Simulation summary

gas-phase reaction Hf(CH3O)(MeCp)2(CH3) + cyclo[NHSiH2NHSiH2] → Hf(cyclo[NSiH2NHSiH2])(CH3O)(MeCp)(CH3) + MeCpH, second reactant: a molecular model of a silazane ring of two Si; surface modeled: silicon nitride; MeCpH: 1-methylcyclopentadiene by r²SCAN-D4//ωB97X-D3(BJ) (remark: not checked against measurements; a structure keeps a stray imaginary mode) => ΔH‡ (298 K, singlet path, vs. separated reactants) 92.1 kJ/mol
gas-phase reaction HfEt(OMe)3 → HfH(OMe)3 + C2H4 by CCSD(T)//PBE0-D3(BJ) (remark: not checked against measurements) => enthalpy of activation at 298 K (one step) 151.7 kJ/mol
gas-phase reaction InI3 + H2O → InI2(OH) + HI by ωB97M-V (remark: not checked against measurements; the saddle lies below the separated products; the barrier from the reactants' complex may be much higher) => ΔH^‡ at 298 K for one step, referenced to isolated reactants 79.6 kJ/mol, single-step Gibbs energy of the transition state relative to separated reactants at 298 K and 1 bar 117 kJ/mol, single-step Gibbs energy of the transition state relative to separated reactants at 500 K and 1 bar 143 kJ/mol, single-step Gibbs energy of the transition state relative to separated reactants at 700 K and 1 bar 169 kJ/mol, activation entropy ΔS‡ at 298 K and 1 bar, elementary step, referenced to the isolated reactants -125 J/(mol K)
gas-phase reaction Mo(iPr-amd)3 + H2 → MoH(iPr-amd)2 + HiPr-amd, iPr-amd: N,N'-diisopropylacetamidinato by r²SCAN-D4//PBE0-D3(BJ) (remark: not checked against measurements; the saddle lies below the separated products; oxidative addition wasn't searched) => ΔH^‡ at 298 K for one step, referenced to isolated reactants 98.7 kJ/mol
gas-phase reaction ReO3(OiPr) → ReO3H + Me2CO by CCSD(T)//PBE0-D3(BJ) (remark: not checked against measurements) => enthalpy of activation at 298 K (one step) 209.4 kJ/mol
gas-phase reaction NbH5 + NH3 → NbH4(NH2) + H2 by r²SCAN-D4//ωB97M-V (remark: not checked against measurements; the reactants first form a complex; the barrier from the reactants' complex may be much higher) => ΔH^‡ at 298 K for one step, referenced to isolated reactants -64.0 kJ/mol
vapor-phase ligand metathesis of GaF₃ with Si₂H₆ giving GaHF₂ and SiH₃SiH₂F by r²SCAN-D4//ωB97X-D3(BJ) (remark: not checked against measurements) => ΔH‡ (298 K, singlet path, vs. separated reactants) -4.1 kJ/mol
gas-phase reaction Ge(OMe)2 → GeH(OMe) + HCHO by CCSD(T)//PBE0-D3(BJ) (remark: not checked against measurements; the saddle lies below the separated products) => enthalpy of activation at 298 K (one step) 169.9 kJ/mol
the gas-phase reaction Ti(OEt)4 + H2 → TiH(OEt)3 + EtOH by ωB97M(2)//PBE0-D3(BJ) (remark: not checked against measurements; the saddle lies below the separated products) => ΔH^‡ at 298 K for one step, referenced to isolated reactants 137.4 kJ/mol
oxygen-transfer redox reaction MoO₂I₂(g) + CO(g) → MoOI₂(g) + CO₂(g) by PBE0-D3(BJ)//ωB97X-D3(BJ) (remark: the same calculation in ωB97M-V missed its lab check on activation energies) => ΔH‡ (298 K, singlet path, vs. separated reactants) 92.4 kJ/mol
the gas-phase reaction V(OtBu)4 → V(OH)(OtBu)3 + Me2C=CH2 by PBE0-D3(BJ)//ωB97M-V (remark: not checked against measurements) => enthalpy of activation at 298 K (one step) 227.7 kJ/mol
gas-phase reaction GeMe3(NiPr2) → GeMe3(NHiPr) + propene by ωB97M-V//PBE0-D3(BJ) (remark: not checked against measurements) => enthalpy of activation at 298 K (one step) 261.8 kJ/mol, ΔG^‡ for one step at 298 K, 1 bar 263 kJ/mol, ΔG^‡ for one step at 500 K, 1 bar 264 kJ/mol, ΔG^‡ for one step at 700 K, 1 bar 264 kJ/mol
gas-phase reaction SnH3(nPr) → SnH2 + C3H8 by CCSD(T)//PBE0-D3(BJ) (remark: not checked against measurements) => enthalpy of activation at 298 K (one step) 213.8 kJ/mol
gas-phase reaction Al(dmap)Cl2 → Al(CH3)Cl2 + CH3N(CH3)CH2CHO, dmap: 1-dimethylamino-2-propoxide by CCSD(T)//PBE0-D3(BJ) (remark: the same calculation in ωB97M-V missed its lab check on main-group barriers; the saddle lies below the separated products) => activation enthalpy at 298 K (one step) 295.3 kJ/mol
gas-phase reaction Sb(OiPr)3 → Sb(OH)(OiPr)2 + propene by PBE0-D3(BJ) (remark: not checked against measurements) => enthalpy of activation at 298 K (one step) 236.1 kJ/mol, single-step entropy of activation, ΔS‡, at 298 K and 1 bar 3 J/(mol K)
the gas-phase reaction InCl2(NiPr2) → InCl2(NHiPr) + propene by ωB97M(2)//PBE0-D3(BJ) (remark: not checked against measurements) => enthalpy of activation at 298 K (one step) 271.7 kJ/mol
gas-phase proton-transfer reaction SiCl(CH₃)₃ + N₂H₄ → Si(CH₃)₃(NHNH₂) + HCl by r²SCAN-D4//ωB97X-D3(BJ) (remark: the same calculation in ωB97M-V missed its lab check on activation energies) => ΔH‡ (298 K, singlet path, vs. separated reactants) 63.4 kJ/mol
gas-phase conversion of TiCl₄ to Ti(SiH₃)Cl₃ via silylation by SiH₄ with release of HCl by ωB97M-V//ωB97X-D3(BJ) (remark: not checked against measurements) => ΔH‡ (298 K, singlet path, vs. separated reactants) 190.2 kJ/mol
gas-phase reaction Hf(NEt2)4 + NH3 → Hf(NH2)(NEt2)3 + HNEt2 by PBE0-D3(BJ) (remark: not checked against measurements; the barrier from the reactants' complex may be much higher) => ΔH^‡ at 298 K for one step, referenced to isolated reactants 10.9 kJ/mol, activation entropy ΔS‡ at 298 K and 1 bar, elementary step, referenced to the isolated reactants -168 J/(mol K)
oxidative addition reaction W(CO)₅ + H₂O → WH(OH)(CO)₅ in the gas phase by ωB97M-V//ωB97X-D3(BJ) (remark: this method missed its lab check on activation energies) => ΔH‡ (298 K, singlet path, vs. separated reactants) 76.1 kJ/mol
the gas-phase reaction Mo(iPrCp)2H2 + NH3 → Mo(iPrCp)H2(NH2) + iPrCpH by PBE0-D3(BJ) (remark: not checked against measurements; the saddle lies below the separated products; the functionals disagree widely; the barrier from the reactants' complex may be much higher) => ΔH^‡ at 298 K for one step, referenced to isolated reactants 188.3 kJ/mol, activation entropy ΔS‡ at 298 K and 1 bar, elementary step, referenced to the isolated reactants -161 J/(mol K)
the gas-phase oxidative addition PtCl2(CO) + HCl → PtHCl3(CO) by PW6B95-D3(BJ)//ωB97X-D3(BJ) (remark: the same calculation in ωB97M-V missed its lab check on activation energies) => ΔH‡ (298 K, singlet path, vs. separated reactants) 14.1 kJ/mol
the gas-phase reaction ZnH(SMe) → Zn + MeSH by ωB97M-V//PBE0-D3(BJ) (remark: not checked against measurements; spin-contaminated) => enthalpy of activation at 298 K (one step) 265.6 kJ/mol, ΔG^‡ for one step at 298 K, 1 bar 265 kJ/mol, ΔG^‡ for one step at 500 K, 1 bar 264 kJ/mol, ΔG^‡ for one step at 700 K, 1 bar 264 kJ/mol
gas-phase reaction Zn(OEt)2 → Zn(OH)(OEt) + C2H4 by ωB97M(2)//PBE0-D3(BJ) (remark: not checked against measurements) => enthalpy of activation at 298 K (one step) 251.9 kJ/mol